Q: What does DFT (r2SCAN) give for SrCoMnThO6 (P-1)?
A: The magnetic moment per atom is 0.60 Bohr magnetons per atom.

Task: estimate the r²SCAN+rVV10 result for EuF2 (Fm-3m).
Answer: density 6.55 g/cc, energy relative to the most stable decomposition products 9 meV/atom, cohesive energy 5.52 eV per atom and density of states at the Fermi energy 0.06 per eV per atom
In the lab, EuF2 (Fm-3m) shows a density of 6.5 g/cm³ (cubic).

Task: estimate the DFT (r2SCAN) result for monoclinic PbBaO2 (#9).
Answer: magnetic moment per atom 0.00 Bohr magnetons per atom

Q: What does DFT (r2SCAN) give for tetragonal Pt3LaP (#129)?
A: The bulk modulus B is 163 GPa.